Calculations on tetragonal Pd₂InO₄ (space group I4₁/a, #88) with r2SCAN meta-GGA yield a shear modulus of 69.2 GPa, a Young's modulus of 182 GPa, a Poisson ratio of 0.32, a density of 8.19 g/cm³, a hydrostatic bulk modulus of 164 GPa and a universal anisotropy index of 0.27.